Formula; Space group; Case; Functional; Remark; Result
single C atom inserted into amorphous Ru37Ta37N26; -; in one cell, at the most stable site, with nearby atoms Ru 2.04, Ta 2.15, Ru 2.17, Ta 2.18, Ta 2.20, Ta 2.29 Å away, without zero-point energy; DFT-r2SCAN; "not checked against measurements; a learned potential made the glass"; dissolution energy at the most stable site, per atom, with diamond as reference -0.38 eV
bilayer of ZrSSe (S-Zr-Se from the bottom) on HfSe2 in AbC CaB stacking; -; sites lettered from the bottom, anions in capitals, strained to a common lattice; HSE06-D3(BJ) on r2SCAN+rVV10 geometries; "not checked against measurements; sensitive to the layer spacing, which this method didn't relax"; relative energy with respect to AbC AbC stacking 128.36 meV per unit cell
quartz (silicon(IV) oxide); P3221, No. 154; complex of a germanium-for-silicon substitution and a sulfur-for-oxygen substitution (Ge_Si–S_O), charge -1, spin 1/2, about C1 symmetry, nucleus: Ge with 3 O at 1.81 to 1.84 Å and 1 S at 2.39 Å, part of the defect and with the most spin; DFT-HSE06; a lower, rearranged state exists; "site spin magnetisation (Voronoi-cell integration) 0.400 electrons; s-projected spin magnetization within the atom's PAW sphere 0.195 electrons; l = 1 component of the spin population in the atom's PAW sphere 0.085 electrons; atomic d spin population ρ_d (PAW sphere) 0.010 electrons"
the gas-phase ligand exchange PtH2(CH3)Cp + AlH3 → PtH3Cp + AlH2(CH3); -; -; CCSD(T)//ωB97X-D3(BJ); not checked against measurements; enthalpy of reaction at 298 K -67.8 kJ/mol